First-principles data

amorphous SiO2 with 4.1×10¹⁴ OH/cm², reaction O-[C4H12NSi]* + Ta(NMe2)5 → O-Ta(NMe2)4* + [C4H12NSi]NMe2 (Ta(NMe2)5 = pentakis(dimethylamido)tantalum) at a full inhibitor layer of bis(dimethylamino)dimethylsilane (bound by SiMe2(NMe2)2 + H* → SiC4H12N* + C2H7N; 2.1 per nm²), 1.45 nm² of surface per supercell by r2SCAN+rVV10 (remark: not checked against measurements; a higher saddle may lie on the way; an unconfirmed saddle; one patch of a glass that a learned potential made; the slab has a lower form) => transition-state energy relative to the separated reactants 2.47 eV, activation energy from the adsorbed state 3.29 eV